compound, space group, system, method, result
InAgCa2, "Fm-3m, No. 225", -, DFT-PBEsol, density of states within about 0.4 eV of the Fermi level 0.634 states/eV per atom
Ag5Pt2, -, "(100)-oriented film, t_film ≈ 9 Å, surface ∥ parent {310}_cubic", DFT-PBEsol, lattice constant a 4.019 Å; lattice constant b 6.247 Å; mean distance to the nearest neighbour 2.725 Å; height between the outermost atoms 7.852 Å